First-principles data

We ran DFT (r2SCAN) on a (101̄0)-oriented YbZnPb surface (P6₃mc) (8.1 Å film) (remark: doubtful) and found that its surface energy is 1.05 J/m2.
When a (100)-oriented HfNb₂Si₂ surface (P4/mbm) (6.8 Å film) is calculated with HISS+SOC (remark: doubtful: it includes the strain energy of another functional's geometry), the surface energy is 3.01 J/m2.
When the (110) surface of Sr2Ca (I4/mmm) (5.8 Å film) is calculated with HSE12 (remark: doubtful: it includes the strain energy of another functional's geometry), the surface energy is 0.36 J/m2.
We ran r2SCAN+rVV10 on a (112̄0)-oriented KHBr₂ surface (P6₃/mmc) (5.1 Å film) and found that its surface energy is 0.14 J/m2.
When a (100)-oriented Y₃Fe₂B₂N₃ surface (I4/mmm) (3.4 Å film) is calculated with DFT (r2SCAN) (remark: doubtful: it includes the strain energy of another functional's geometry), the surface energy is 2.08 J/m2.
When a (110)-oriented Co₃Ga₂Al surface (P4/mmm) (4.0 Å film) is calculated with PET-OMat-S (machine-learned potential), the surface energy is 1.64 J/m2.
When a (101̄0)-oriented GdLa₂O₃ surface (P3̄m1) (9.2 Å film) is calculated with DFT (r2SCAN), the surface energy is 1.07 J/m2.
We ran DFT (r2SCAN) on a (101̄0)-oriented BaTiBi₃ surface (P6₃/mmc) (6.5 Å film) and found that its surface energy is 0.29 J/m2.
We ran SevenNet-0 (machine-learned potential) on a (100)-oriented Nb₆MoRu surface (I4/mmm) (4.5 Å film) and found that its surface energy is 2.19 J/m2.
We ran hybrid DFT (HSE06) on a (112̄0)-oriented PdNi surface (P3m1) (5.3 Å film) (remark: doubtful: it includes the strain energy of another functional's geometry) and found that its surface energy is 1.48 J/m2.
When a (110)-oriented CuSnBiTe₃ surface (P2₁/m) (7.7 Å film) is calculated with BEEF-vdW (remark: doubtful: it includes the strain energy of another functional's geometry), the surface energy is 0.21 J/m2.
When a (001)-oriented YbPtGe surface (Pnma) (3.7 Å film) is calculated with SevenNet-0 (machine-learned potential), the surface energy is 1.01 J/m2.
When a (001)-oriented Ta₄TiC₅ surface (Immm) (7.8 Å film) is calculated with PET-OMat-S (machine-learned potential), the surface energy is 2.95 J/m2.
When a (010)-oriented BaV₂O₆ surface (C2/m) (7.5 Å film) is calculated with PET-OMAD-S (machine-learned potential), the surface energy is 0.26 J/m2.
When a (110)-oriented Ni₃AuZn₂ surface (P4/mmm) (4.0 Å film) is calculated with vdW-DF-cx (remark: doubtful: it includes the strain energy of another functional's geometry), the surface energy is 2.05 J/m2.
When a (110)-oriented Ti₂Mo₂Rh surface (I4/mmm) (4.4 Å film) is calculated with DFT (r2SCAN), the surface energy is 2.52 J/m2.
We ran DFT (r2SCAN) on a (100)-oriented Ca₂PtO₄ surface (Pbam) (14.3 Å film) and found that its surface energy is 2.02 J/m2.
When the (001) surface of MgV4S8 (F-43m) (14.6 Å film) is calculated with HISS (remark: doubtful: it includes the strain energy of another functional's geometry), the surface energy is 0.06 J/m2.
When a (110)-oriented Rh₅CoAl₄ surface (P4/mmm) (8.3 Å film) is calculated with vdW-DF (remark: doubtful: it includes the strain energy of another functional's geometry), the surface energy is 1.76 J/m2.
When the (10-10) surface of Y3AsS2 (P-3m1) (3.4 Å film) is calculated with r2SCAN+rVV10, the surface energy is 1.37 J/m2.
When a (110)-oriented LaYAgZn surface (P4mm) (5.1 Å film) is calculated with r2SCAN+SOC (remark: doubtful: it includes the strain energy of another functional's geometry), the surface energy is 0.99 J/m2.
When a (100)-oriented TiNiGeSi surface (Pmn2₁) (3.8 Å film) is calculated with SevenNet-0 (machine-learned potential), the surface energy is 0.92 J/m2.
We ran DFT (r2SCAN) on a (112̄0)-oriented Hf₂GeN surface (P6₃/mmc) (8.0 Å film) and found that its surface energy is 1.71 J/m2.
We ran vdW-DF3-opt1 on a (110)-oriented MgAu₇Al₂ surface (I4/mmm) (8.5 Å film) (remark: doubtful: it includes the strain energy of another functional's geometry) and found that its surface energy is 1.10 J/m2.
When a (100)-oriented Hg₃SeTe₂ surface (I4̄m2) (9.1 Å film) is calculated with PET-OMAD-S (machine-learned potential), the surface energy is 0.15 J/m2.
When a (010)-oriented ordered InP₀.₅Sb₀.₅ surface (Cm) (8.8 Å film) is calculated with DFT (r2SCAN), the surface energy is 0.50 J/m2.
When the (0001) surface of RhNi3 (P63/mmc) (8.2 Å film) is calculated with SevenNet-l3i5 (machine-learned potential), the surface energy is 1.92 J/m2.
We ran HSEsol+SOC on a (110)-oriented ThNiPb surface (F4̄3m) (7.0 Å film) (remark: doubtful: it includes the strain energy of another functional's geometry) and found that its surface energy is 1.52 J/m2.
When a (010)-oriented V₅Ru₆Zn surface (Cmmm) (18.9 Å film) is calculated with WC (remark: doubtful: it includes the strain energy of another functional's geometry), the surface energy is 2.93 J/m2.
When the (11-20) surface of ScAgGa (P63/mmc) (8.9 Å film) is calculated with DFT-PBEsol, the surface energy is 1.50 J/m2.
We ran DFT (LDA) on a (100)-oriented Sc₃SiN surface (P4/mbm) (12.1 Å film) (remark: doubtful: it includes the strain energy of another functional's geometry) and found that its surface energy is 1.67 J/m2.
We ran MACE-MPA-0 (machine-learned potential) on a (101̄1)-oriented Ca₄Ga₂Al surface (R3̄m) (13.1 Å film) and found that its surface energy is 0.67 J/m2.